Computed values

DFT-LDA predicts that MgAlB4 (P6/mmm) (remark: doubtful: it includes the strain energy of another functional's geometry) has a formation energy of -0.18 eV/atom.
MS-PBEl gives Co4CuAl5 (No. 123) (remark: doubtful: it includes the strain energy of another functional's geometry) a formation energy of -0.57 eV/atom.
DFT (PBEsol) predicts that Ta4CoNi (No. 67) has a formation energy of -0.26 eV/atom.
OFR2 gives SnIn2Se4 (No. 166) (remark: doubtful: it includes the strain energy of another functional's geometry) a formation energy of -0.54 eV/atom.